First-principles data

β-PtO$_2$ (No. 58), under uniaxial strain of -3% in the [001] direction by SG4 -> volume 11 Å³ per atom